Simulation summary

Ag2MnTeO6 (space group P6322)
functional: r2SCAN+U+rVV10
shear modulus: 25 GPa
Young's modulus E: 69 GPa

Sc6Ta2C7 (space group C2/m)
functional: DFT (r2SCAN)
remark: the magnetic order is undecided
net spin moment: 0.1 Bohr magnetons per atom

ScGaWO6 (space group C2/c)
functional: DFT (r2SCAN)
density: 6.43 g cm⁻³
cohesive energy: 6.17 eV per atom

BiSc2O2 (space group I4/mmm)
functional: DFT (r2SCAN)
density: 6.42 g cm⁻³
decomposition energy ΔEd (compound minus competing phases): 22 meV atom⁻¹
cohesive energy: 5.98 eV per atom
DOS(EF): 0.11 per eV per atom

MgHfZr4N6 (space group R-3m)
functional: DFT (r2SCAN)
bulk elastic modulus: 233 GPa

ZnMoTeO6 (space group P21212), (001) surface
functional: RPBE
H adsorption energy (RPBE): 0.60 eV

GaAl2N3 (space group Imm2)
functional: DFT (r2SCAN)
average volume per atom: 11 Å³/atom

MgZn3Se4 (space group P-43m)
functional: r2SCAN+rVV10
density: 4.77 g cm⁻³
decomposition energy ΔEd (compound minus competing phases): 20 meV atom⁻¹
cohesive energy: 3.18 eV per atom

NaYMgMoO6 (space group Pc)
functional: DFT (r2SCAN)
shear modulus: 74.5 GPa
Young's modulus E: 191 GPa

MnRhB2 (space group Amm2), (1 1 3) facet
functional: DFT (r2SCAN)
surface energy: 2.1 J/m2

La6PtI10 (space group P-1)
functional: r2SCAN+rVV10
net spin moment: 0.0 Bohr magnetons per atom

Hg (space group R-3m), (10-14) surface
functional: DFT (r2SCAN)
E_vac − EF: 4.4 eV
experiment: Hg (solid, R-3m): work function 4.43 eV (polycrystal, 173 K)

CsOsO4 (space group Pbcn), (0 1 0) facet
functional: r2SCAN+rVV10
surface energy: 0.1 J/m2

CsPbF3 (space group R-3), (01-12) surface
functional: HSE06, as a correction to r2SCAN
ionization energy of the lowest-energy surface (HSE06): 6.08 eV
depth of the HSE06 conduction band minimum below the vacuum level: 0.59 eV

Mg7Be16N15 (space group P-31m)
functional: DFT (r2SCAN)
net spin moment: 0.0 Bohr magnetons per atom

GaSbO4 (space group I41md)
functional: hybrid DFT (HSE06)
theoretical energy gap: 2.9 eV